Simulation summary

Q: What does RPBE//r2SCAN+rVV10 give for the reaction H(surface) + HI(g) → I(surface) + H2(g) on Si(110) with one H on every top Si atom after H→I exchange of 7.2 per nm² (1.25 nm² slab cell) (remark: r2SCAN+rVV10 missed its lab check on metals; a rebuilt layer, which a real surface needn't reach)?
A: The ΔEr averaged over coverage from 0 to this value is -0.24 eV and the coverage-averaged reaction energy, 4.8 nm⁻² → this coverage is -0.09 eV.

Q: What does r2SCAN+rVV10 give for the reaction H(g) → H(surface) on H-passivated 4H-SiC(0001), one H on each outermost Si, after 12.2 H per nm² have been taken up (0.98 nm² slab cell) (remark: this method missed its lab check on metals; a rebuilt layer, which a real surface needn't reach; on the hexagonally stacked one of this polytype's two terraces)?
A: The ΔEr averaged over coverage from 0 to this value is -2.15 eV.

Q: What does rev-vdW-DF2//r2SCAN+rVV10 give for the reaction H2S(g) → S(surface) + H2(g) on Ru(10-10) + 8.7 S/nm² (adsorbed on the bare surface) (0.92 nm² slab cell) (remark: r2SCAN+rVV10 missed its lab check; r2SCAN+rVV10's magnetism here may be an artefact)?
A: The ΔEr averaged over coverage from 0 to this value is -2.55 eV.

Task: estimate the rev-vdW-DF2//r2SCAN+rVV10 result for the reaction NH3(g) → N(surface) + 3/2 H2(g) on Ag(111) + 1.2 N/nm² (adsorbed on the bare surface) (0.86 nm² slab cell) (remark: r2SCAN+rVV10 missed its lab check).
Answer: ΔEr averaged over coverage from 0 to this value 3.71 eV

Task: estimate the r2SCAN+rVV10 result for the reaction 1/2 O2(g) → O(surface) on Ge(100)-(2×1), with one Cl on each dimer atom, after adsorbing 0.8 O per nm² (1.28 nm² cell) (remark: this method missed its lab check on metals; a rebuilt layer, which a real surface needn't reach).
Answer: ΔEr averaged over coverage from 0 to this value -2.63 eV

Q: What does rev-vdW-DF2//r2SCAN+rVV10 give for the reaction H2S(g) → S(surface) + H2(g) on rearranged bare-surface C54-TiSi2(001) with 0.6 S atoms per nm² adsorbed (1.57 nm² slab cell) (remark: not checked against measurements; a rebuilt layer, which a real surface needn't reach)?
A: The ΔEr averaged over coverage from 0 to this value is -2.10 eV.

Q: What does rev-vdW-DF2//r2SCAN+rVV10 give for the reaction 1/2 I2(g) → I(surface) on initially bare Nb(110), after adsorbing 6.5 I per nm² (0.92 nm² cell) (remark: r2SCAN+rVV10 missed its lab check)?
A: The ΔEr averaged over coverage from 0 to this value is -2.66 eV and the coverage-averaged reaction energy, 4.3 nm⁻² → this coverage is -2.22 eV.

Task: estimate the RPBE//r2SCAN+rVV10 result for the reaction OH(surface) + 1/2 F2(g) → F(surface) + 1/2 O2(g) + 1/2 H2(g) on partially F-exchanged GaN(10-10) (1.0 OH per nm² replaced by F), originally with one OH on each top Ga and one H on each top N (0.99 nm² slab cell) (remark: not checked against measurements).
Answer: ΔEr averaged over coverage from 0 to this value -0.65 eV

Task: estimate the rev-vdW-DF2//r2SCAN+rVV10 result for the reaction O(surface) + F2(g) → 2 F(surface) + 1/2 O2(g) on initially bare (110) surface of rutile SnO2 after exchanging 7.0 oxygen atoms per square nanometer for 2 fluorine atoms apiece (1.29 nm² slab cell) (remark: not checked against measurements; a rebuilt layer, which a real surface needn't reach; sensitive to the slab's thickness).
Answer: ΔEr averaged over coverage from 0 to this value -4.06 eV

Q: What does HSE06//r2SCAN+rVV10 give for the reaction HF(g) → HF(surface, split or whole) on (0001) surface of α-Al2O3 with 7.3 HF per nm² adsorbed on the clean surface (1.37 nm² slab cell) (remark: not checked against measurements; a rebuilt layer, which a real surface needn't reach)?
A: The coverage-averaged reaction energy, 5.1 nm⁻² → this coverage is -1.68 eV.

Task: estimate the RPBE//r2SCAN+rVV10 result for the reaction O(g) → O(surface) on O adsorbed on clean ZrN(100), coverage 9.5 nm⁻² (0.84 nm² slab cell) (remark: not checked against measurements; a rebuilt layer, which a real surface needn't reach; the slab may be too thin).
Answer: ΔEr averaged over coverage from 0 to this value -6.48 eV

Q: What does HSE06//r2SCAN+rVV10 give for the reaction HF(g) → HF(surface, split or whole) on fluorinated MgO(111) (13.1 bridging F nm⁻²) with 8.7 HF nm⁻² adsorbed (0.92 nm² slab cell) (remark: not checked against measurements; a rebuilt layer, which a real surface needn't reach)?
A: The ΔEr averaged over coverage from 0 to this value is -1.17 eV and the coverage-averaged reaction energy, 6.6 nm⁻² → this coverage is -1.36 eV.

Q: What does HSE06//r2SCAN+rVV10 give for the reaction 1/2 Br2(g) → Br(surface) on initially bare InP(110), after adsorbing 10.9 Br per nm² (1.47 nm² cell) (remark: r2SCAN+rVV10 missed its lab check on metals; a rebuilt layer, which a real surface needn't reach)?
A: The ΔEr averaged over coverage from 0 to this value is -1.19 eV and the coverage-averaged reaction energy, 8.2 nm⁻² → this coverage is -0.97 eV.

Q: What does HSE06//r2SCAN+rVV10 give for the reaction 1/2 H2(g) → H(surface) on reconstructed clean β-Si3N4(0001) surface after adsorption of 5.3 H/nm² (1.50 nm² slab cell) (remark: not checked against measurements; a rebuilt layer, which a real surface needn't reach; its edge-sharing tetrahedra may be unusually reactive)?
A: The ΔEr averaged over coverage from 0 to this value is -1.34 eV and the coverage-averaged reaction energy, 4.0 nm⁻² → this coverage is -1.03 eV.

Task: estimate the rev-vdW-DF2//r2SCAN+rVV10 result for the reaction 1/2 I2(g) → I(surface) on W(110) + 1.2 I/nm² (adsorbed on the bare surface) (0.85 nm² slab cell) (remark: r2SCAN+rVV10 missed its lab check).
Answer: ΔEr averaged over coverage from 0 to this value -2.49 eV

Task: estimate the r2SCAN+rVV10 result for the reaction 1/2 F2(g) → F(surface) on bare TaN(100) in the cubic structure following fluorine adsorption, 20.8 × 10¹⁴ cm⁻² F added (0.77 nm² slab cell) (remark: not checked against measurements; a rebuilt layer, which a real surface needn't reach; r2SCAN+rVV10's magnetism here may be an artefact; the slab may be too thin; the starting surface has a lower form).
Answer: ΔEr averaged over coverage from 0 to this value -4.64 eV and coverage-averaged reaction energy, 15.6 nm⁻² → this coverage -4.53 eV

Task: estimate the rev-vdW-DF2//r2SCAN+rVV10 result for the reaction H(surface) + HCl(g) → Cl(surface) + H2(g) on diamond(111), with one H on each top C atom, after replacing 9.1 H per nm² by Cl (0.88 nm² cell) (remark: r2SCAN+rVV10 missed its lab check on metals).
Answer: ΔEr averaged over coverage from 0 to this value 1.18 eV and coverage-averaged reaction energy, 4.6 nm⁻² → this coverage 1.77 eV

Task: estimate the RPBE//r2SCAN+rVV10 result for the reaction O(surface) + 2 HCl(g) → 2 Cl(surface) + H2O(g) on initially bare (110) surface of rutile GeO2 after exchanging 5.6 oxygen atoms per square nanometer for 2 chlorine atoms apiece (1.07 nm² slab cell) (remark: not checked against measurements; a rebuilt layer, which a real surface needn't reach; sensitive to the slab's thickness).
Answer: ΔEr averaged over coverage from 0 to this value -0.97 eV and coverage-averaged reaction energy, 3.7 nm⁻² → this coverage -3.16 eV

Task: estimate the RPBE//r2SCAN+rVV10 result for the reaction 1/2 Br2(g) → Br(surface) on initially bare Rh(100), after adsorbing 13.9 Br per nm² (1.15 nm² cell) (remark: r2SCAN+rVV10 missed its lab check; a rebuilt layer, which a real surface needn't reach; its electronic state is in doubt).
Answer: ΔEr averaged over coverage from 0 to this value -0.83 eV and coverage-averaged reaction energy, 10.5 nm⁻² → this coverage -0.25 eV

Task: estimate the RPBE//r2SCAN+rVV10 result for the reaction O(surface) + 2 HF(g) → 2 F(surface) + H2O(g) on fluorinated anatase TiO2(101) with 5.2 terminal and 5.2 bridge-bonded F/nm², after 2:1 F-for-O substitution at 3.4 O/nm² (1.16 nm² slab cell) (remark: not checked against measurements; a rebuilt layer, which a real surface needn't reach).
Answer: ΔEr averaged over coverage from 0 to this value -0.76 eV and coverage-averaged reaction energy, 2.6 nm⁻² → this coverage -0.88 eV

Task: estimate the HSE06//r2SCAN+rVV10 result for the reaction O(surface) + 1/2 S2(g) → S(surface) + 1/2 O2(g) on initially bare tetragonal SrTiO3(001), TiO2-ended, after replacing 7.4 O per nm² by S (1.21 nm² slab cell) (remark: not checked against measurements; a rebuilt layer, which a real surface needn't reach).
Answer: ΔEr averaged over coverage from 0 to this value 1.71 eV